DFT results

DFT (r2SCAN) gives SrAgO2 (P4/mmm) (remark: metallic, and in good metals electrons carry most of the heat) an electronic thermal conductivity by Wiedemann Franz at 300 K of 50 W/(m K), a bulk over shear modulus of 1.99, a longitudinal sound speed of 5.26 km/s, a transverse sound speed of 2.89 km/s, a mean sound speed of 3.22 km/s, a Debye temperature of 390 K and a minimum lattice thermal conductivity of 1.0 W/(m K).

DFT (r2SCAN) gives Nb2NiRuSn2 (I-42d) a distance to the next valence band of 0.40 eV.

DFT (r2SCAN) predicts that Y2Al3Si (Pmm2) has an absorption of a small sphere in water (400 to 700 nm) of 14 μm²/μm³ and an absorption of a small sphere in water (700 to 1350 nm) of 4.5 μm²/μm³.

DFT (r2SCAN) gives the Mössbauer hyperfine parameters of 99Ru in Ta2Ru5SiB2 (P4/mbm) a mean isomer shift against Ru metal of -0.21 mm/s.